Compound & Symmetry & Method & Atomic volume [Å^3/atom] \\
\hline
Ti$_{8}$Si$_{5}$C & I-4 & r2SCAN+D3(BJ) & 14.4 \\